When Ca3MgAg2Tl6Al3 [F222] is calculated with r2SCAN meta-GGA (remark: doubtful: the cell and its end members may not have kept one structure), the energy of mixing from CaMgTl2Al and CaAgTl2Al in the I-4m2 structure is -1.396 meV/atom.